Calculations on a Si vacancy (charge +1; spin moment 1 μB; 0.6 Å into the Si from the interface; nearest its centre are O at 1.8 Å, Si at 1.8 Å and O at 1.8 Å) in a stack of Si(001) with an overlayer of SiO2 (model 3) with PBEsol on HSE06 geometries (remark: atoms' shifts narrowly missed their lab check; one small model of the interface; includes a wider rearrangement of the stack; atoms move off their sites; not converged with the cell's size) yield an initial-state Si 2p binding-energy shift caused by the defect (one atom 3.1 Å from the defect's centre, the higher in value of 2 sorts there) of 0.47 eV, an initial-state O 1s binding-energy shift caused by the defect (one atom 3.4 Å from the defect's centre) of 0.39 eV, an initial-state O 1s binding-energy shift caused by the defect (one atom 3.6 Å from the defect's centre) of 0.34 eV, an initial-state O 1s binding-energy shift caused by the defect (one atom 3.7 Å from the defect's centre) of 0.35 eV, an initial-state Si 2p binding-energy shift caused by the defect (one atom 3.7 Å from the defect's centre, the lower in value of 2 sorts there) of 0.20 eV and an initial-state Si 2p binding-energy shift caused by the defect (one atom 3.7 Å from the defect's centre, the higher in value of 2 sorts there) of 0.26 eV.
With PBEsol on HSE06 geometries, we obtain for a Si dangling bond (backed by three C) (charge 0; spin moment 1 μB; 0.7 Å into the 4H-SiC from the interface at the Si face (0001) of 4H-SiC; nearest its centre are Si at 0.0 Å, C at 1.9 Å and C at 1.9 Å) in a stack of SiO2/4H-SiC structure (polar faces) after nitridation (remark: atoms' shifts narrowly missed their lab check; one small model of the interface) an initial-state Si 2p binding-energy shift caused by the defect (one atom 0.0 Å from the defect's centre) of 0.16 eV, an initial-state C 1s binding-energy shift caused by the defect (mean over 2 atoms 1.9 Å from the defect's centre, the lower in value of 2 sorts there) of 0.08 eV, an initial-state C 1s binding-energy shift caused by the defect (one atom 1.9 Å from the defect's centre, the higher in value of 2 sorts there) of 0.13 eV, an initial-state Si 2p binding-energy shift caused by the defect (mean over 2 atoms 3.0 Å from the defect's centre) of 0.01 eV, an initial-state Si 2p binding-energy shift caused by the defect (mean over 6 atoms 3.1 Å from the defect's centre) of 0.00 eV and an initial-state Si 2p binding-energy shift caused by the defect (one atom 3.2 Å from the defect's centre) of 0.00 eV.